| Compound | Space group | experiment | Functional | Result |
|---|---|---|---|---|
| fairfieldite (Ca$_2$Mn(PO$_4$)$_2$·2H$_2$O) | - | - | r²SCAN+U+rVV10 | total magnetic moment per atom 0.00 μB/atom |
| CaY2Be3Si3 | P-62m | - | r²SCAN | total magnetic moment per atom 0.00 μB/atom |
| AlSrF$_5$ | P2$_1$2$_1$2$_1$, #19 | - | r²SCAN | mass density 4.07 g cm⁻³; E$_{hull}$ (compound itself excluded from the hull) 9 meV/atom; cohesive energy 5.44 eV/atom |
| Ti3Pt | Pm-3m | - | r²SCAN | formation energy per atom -0.53 eV/atom |
| Na$_3$GeO$_3$ | R$\bar{3}$, #148 | - | HSE06 | calculated E$_g$^dir 4.15 eV |
| SnCaSe$_2$ | R$\bar{3}$m, #166 | - | HSE06 | calculated E$_g$^dir 1.45 eV; mass density 4.84 g cm⁻³; E$_{hull}$ (compound itself excluded from the hull) 68 meV/atom |
| CNCl$_3$ | Cmc2$_1$, #36 | - | r²SCAN+D4 | lattice energy U$_L$ 43.2 kJ mol⁻¹; lattice energy without dispersion correction 19.7 kJ mol⁻¹ |
| Gd$_2$Cl$_3$ | C2/m, #12 | band gap 0.85 eV (electrical measurements) | GGA-PBE | calculated E$_g$^dir 0.23 eV |
| SrCdSe2 | R-3m | - | r²SCANh | total magnetic moment per atom 0.00 μB/atom |
| NaH2PO4 | Cc | - | r²SCAN+rVV10 | total magnetic moment per atom 0.00 μB/atom |
| NiY$_6$I$_{10}$ | P$\bar{1}$, #2 | - | HSE06 under pressure (with r²SCAN+rVV10's cells and pressures) | dE_g/d ln V of the lowest direct gap (HSE06) 2.35 eV |
| chalcopyrite InLiTe$_2$ | I$\bar{4}$2d, #122 | - | r²SCAN+rVV10 | average volume per atom 32.7 Å^3/atom |